Calculations on the Mössbauer signal from 193Ir nuclei in In2 Ir1 Na2 O6 [C2/m] with r2SCAN yield an Ir quadrupole splitting of -5.18 mm/s, an electric field gradient Vzz at Ir of -32.6 ×10²¹ V/m² and an EFG asymmetry parameter η at the Ir site of 0.44.
With r2SCAN, we obtain for β-Ga2O3(001) with a TaN overlayer an interfacial energy per unit area (γ_int) of -1.16 J/m2.
With r2SCAN+SOC, we obtain for n-type carriers in Cu2 P7 [C2/m] (remark: The undoped crystal's own electrons and holes change the coefficient by 10 μV/K or more up to 10¹⁹ per cm³ at 900 K, and the second set's often at heavier doping and lower temperature too. Those values hang on the gap, and on giving electrons and holes the same relaxation time. r2SCAN usually makes a gap too narrow) a (S²σ/τ)_max at T = 900 K of 33 ×10¹⁰ W/(m K² s).
Calculations on an Al_Si center in orthorhombic barium metasilicate (at the chemical potential limit most favorable to the defect) with r2SCAN with HSE06 band edges yield an E_form (EF at midgap) of 0.57 eV.